C14 ZrOs$_{2}$ by r2SCAN → net spin moment 0.00 μ_B/atom